DFT results

crystal; symmetry; functional; result; experiment
Cu4IBr2Cl; I-42m; HSE06 hybrid DFT; calculated bandgap 2.4 eV; -
MgHfPtZn; F-43m; r2SCAN meta-GGA; "N(EF) including spin-orbit coupling 0.46 per eV per atom; cohesive energy Ec including the spin-orbit interaction 4.27 eV/atom"; -
VWO₄; #33; r2SCAN+U; "Curie transition temperature 173 K; magnetic ordering temperature in the mean-field approximation 231 K; Weiss constant θ 174 K; bandwidth of spin-wave excitations 173 meV; spin-wave stiffness constant D 153 meV Å²; exchange stiffness constant Aex 2.9 pJ/m"; -
wurtz-stannite Ag₂CdGeS₄; -; r2SCAN meta-GGA; "electron effective mass along a 0.18 mₑ; electron effective mass along c 0.18 mₑ; electron effective mass me* along the b direction 0.19 mₑ"; -
La₃Ga₂Ge₂; #12; r2SCAN meta-GGA; "Vzz(Ga) -1.37 ×10²¹ V/m²; EFG asymmetry parameter η at the Ga site 0.36; magnitude of CQ(Ga) 5.65 MHz; highest zero-field quadrupole resonance frequency of the Ga nuclei 2.89 MHz; Vzz(Ge) 3.43 ×10²¹ V/m²; EFG asymmetry parameter η at the Ge site 0.99"; -
C₆H₁₆Cl₂N₂; #14; r2SCAN+rVV10; "C 2p PDOS per atom integrated over occupied states 3.0; mean energy of the filled carbon 2p states measured from the valence band edge -4.06 eV; H 1s PDOS per atom integrated over occupied states 0.6; mean energy of the filled hydrogen 1s states measured from the valence band edge -4.86 eV; N 2p PDOS per atom integrated over occupied states 3.9; mean energy of the filled nitrogen 2p states measured from the valence band edge -6.76 eV"; -
C₂H₁₂Cl₄N₄O₂OsS₂; #81; r2SCAN+rVV10; "N 2p PDOS per atom integrated over occupied states 4.0; mean energy of the filled nitrogen 2p states measured from the valence band edge -6.28 eV; H 1s PDOS per atom integrated over occupied states 0.4; mean energy of the filled hydrogen 1s states measured from the valence band edge -8.12 eV; S 3p PDOS per atom integrated over occupied states 4.1; mean energy of the filled sulfur 3p states measured from the valence band edge -2.95 eV"; -
Sc₃Ni₄Al₂; #12; r2SCAN meta-GGA; "Re εr at 633 nm wavelength -1.2; imaginary part of the dielectric function at 633 nm 18"; -
Rb₂PbSnBi₂; #156; r2SCAN+rVV10; "first-neighbor distance r(Sn–Bi) 3.01 Å; first-neighbor distance r(Pb–Bi) 3.05 Å; first-neighbor distance r(Rb–Bi) 3.67 Å"; -
LaTiO₂N; #1; r2SCAN shifted to the HSE06 gap; "zero-frequency electronic refractive index 2.66; ε_inf 7.07; refractive index at a wavelength of 589 nm 3.08; birefringence in the long-wavelength limit 0.160; Δn(589 nm) 0.376; energy at which direct absorption first reaches 1 per micrometre 2.07 eV"; -
ordered AuIn₀.₅Ga₀.₅; #11; r2SCAN meta-GGA; "Au 5d PDOS at EF (states/eV/Au atom) 0.064; In 5s PDOS at EF (states/eV/In atom) 0.095; In 5p PDOS at EF (states/eV/In atom) 0.32; Ga 4s PDOS at EF (states/eV/Ga atom) 0.090; Ga 4p PDOS at EF (states/eV/Ga atom) 0.30"; -
Au2HfGa; I4/mmm; r2SCAN meta-GGA; "400–700 nm absorption cross section per volume of a sphere in water in the small-particle limit 15 μm²/μm³; 700–1350 nm absorption cross section per volume of a sphere in water in the small-particle limit 4.2 μm²/μm³"; -
NaPdUSe3; Cmcm; r2SCAN meta-GGA; E_f -1.2 eV/atom; -
GeO₂; #60; r2SCAN meta-GGA; "Bader partial charge averaged over Ge sites 2.59 e; Bader partial charge averaged over O sites -1.30 e"; -
FrEuSb; P4/nmm; r2SCAN+rVV10; "valence-band effective DOS at 300 K 4e+21 per cm³; energy offset ΔE to the next same-spin valence band 0.00 eV; energy offset to the valence-band maximum of the other spin channel 1.10 eV"; -
C₂₈H₂₈Br₂Cd₂N₄O₁₀; #2; r2SCAN+rVV10; "N 2p PDOS per atom integrated over occupied states 3.5; mean energy of the filled nitrogen 2p states measured from the valence band edge -4.80 eV; H 1s PDOS per atom integrated over occupied states 0.6; mean energy of the filled hydrogen 1s states measured from the valence band edge -5.63 eV; Cd 4d PDOS per atom integrated over occupied states 10; mean energy of the filled cadmium 4d states measured from the valence band edge -6.47 eV"; -
Ca₂MgPd₃Al₄; #115; r2SCAN meta-GGA; "400–700 nm absorption cross section per volume of a sphere in water in the small-particle limit 39 μm²/μm³; 700–1350 nm absorption cross section per volume of a sphere in water in the small-particle limit 2.6 μm²/μm³"; -
LaAg₂SbSe₄; #74; r2SCAN+rVV10 shifted to the HSE06 gap; "na(589 nm) 4.99; index of refraction for b-polarized light (589 nm) 4.59; RI at 589 nm (along c) 4.57"; -
Mn₂PdO₆; #162; r2SCAN+U+rVV10; V/N 11 Å^3/atom; -
Sr₂CrAmO₆; #14; r2SCAN+U; "magnitude of CQ(Cr) 2.12 MHz; highest zero-field quadrupole resonance frequency of the Cr nuclei 1.10 MHz"; -
MoRhIr₂; #38; r2SCAN meta-GGA; "unscreened plasma frequency 4.93 eV; rms electron group velocity at EF 4.61 ×10⁵ m/s; electrical resistivity times electron MFP 10.0 ×10⁻¹⁶ Ω m²; lowest Drude plasma frequency 4.65 eV; maximum plasma frequency 5.21 eV; resistivity–mean free path product along the best axis 9.36 ×10⁻¹⁶ Ω m²"; -
Ho₄Te₃S₄; #12; r2SCAN+rVV10; "Bader partial charge averaged over Ho sites 1.91 e; Bader partial charge averaged over Te sites -0.81 e; Bader partial charge averaged over S sites -1.30 e"; -
VNiB₃; #63; r2SCAN meta-GGA; "stiffness matrix element C11 470 GPa; stiffness matrix element C12 155 GPa; stiffness matrix element C13 148 GPa; stiffness matrix element C22 625 GPa; stiffness matrix element C23 142 GPa; stiffness matrix element C33 617 GPa"; -
RbLaZnBr₆; #163; r2SCAN+rVV10; calculated minimum direct energy gap 3.99 eV; -
BiIn2AlS6; C2/c; r2SCAN+rVV10; "hole effective mass at 7° from the a axis 0.82 mₑ; mh at 7° to the (001) plane normal 1.5 mₑ; hole effective mass along [010] 2.0 mₑ"; -
Sc₃Zn₃C; #227; r2SCAN meta-GGA; "Bader partial charge averaged over Sc sites 1.58 e; Bader partial charge averaged over Zn sites -0.77 e; Bader partial charge averaged over C sites -2.41 e"; -
Mn₃OF₈; #9; r2SCAN+U; stiffness matrix element C46 23.1 GPa; -
LiTlNbF₆; #163; r2SCAN meta-GGA; "me* (∥ ab) 29 mₑ; electron effective mass along c 28 mₑ"; -
C8H12FeKN8; C2/c; r2SCAN+rVV10; magnetisation μ0M 0.035 T; -
HfO₂; #31; r2SCAN shifted to the HSE06 gap; "na(589 nm) 2.15; index of refraction for b-polarized light (589 nm) 2.10; RI at 589 nm (along c) 2.13"; HfO2 (phase not stated): refractive index = 1.95 (infrared)
MgPt₆Sn; #123; r2SCAN meta-GGA; "Bader partial charge averaged over Mg sites 1.66 e; Bader partial charge averaged over Pt sites -0.48 e; Bader partial charge averaged over Sn sites 1.24 e"; -
LaNi₆Ga₄; #187; r2SCAN meta-GGA; "400–700 nm absorption cross section per volume of a sphere in water in the small-particle limit 19 μm²/μm³; 700–1350 nm absorption cross section per volume of a sphere in water in the small-particle limit 5.0 μm²/μm³"; -